DFT results

| compound | system | theory | quadrupole coupling eQVzz/h of ⁶⁹Ga [MHz] | net spin on the atom (in its Voronoi cell) [electrons] |
|---|---|---|---|---|
| GaN | manganese-for-gallium substitution neighboring a zinc-for-gallium substitution, charge +1, spin 1, about Cs symmetry, nucleus: Ga with 4 N at 1.92 to 2.02 Å, 3.19 Å from the atom with the most spin, mean of 2 alike | r2SCAN on HSE06 geometries | 25.7 | 0.011 |